Simulation summary

isolated neutral He–Ca diatomic system, lowest electronic state found, relative to the separate atoms by scalar-relativistic MP2 (remark: not checked against measurements) => V(r = 1.2 Å) 9.136 eV, V(r = 1.3 Å) 6.355 eV, V(r = 1.4 Å) 4.443 eV, V(r = 1.5 Å) 3.146 eV, V(r = 1.6 Å) 2.275 eV, V(r = 1.8 Å) 1.299 eV
out-diffusion of hydrogen at the (0001) face of ruthenium, the most weakly bound atom of an adsorbed layer of 10.5 H atoms/nm² (6 per cell), with the others left on the surface, from its most stable site up to 2.15 Å deep to that on the surface, no tunneling by rev-vdW-DF2 + harmonic transition-state theory (remark: not checked against measurements; rough, as the saddle is mainly a motion of other atoms; the saddle leads to a state with another adatom moved) => log₁₀(k/s⁻¹) at 200 °C 12.8, log₁₀(k/s⁻¹) at 300 °C 12.9, log₁₀(k/s⁻¹) at 400 °C 12.9
TiN(111) slab with F adatoms filling all the positions that would continue the N sublattice, (dimethylamino)trimethylsilane adsorbed, 0.93 nm² cell, gas at 10 Pa by transition-state theory on optB88-vdW//r²SCAN+rVV10 (remark: not checked against measurements) => log10 of the equilibrium fractional coverage of the molecular (non-dissociated) precursor state at 250 °C, ignoring its reactions -7.2
Σ21 [$\bar{1}$11] symmetric tilt grain boundary with a (541) boundary plane in fcc copper by DFT (PBEsol) (remark: not checked against measurements) => work of separation of the interface 3.06 J m-2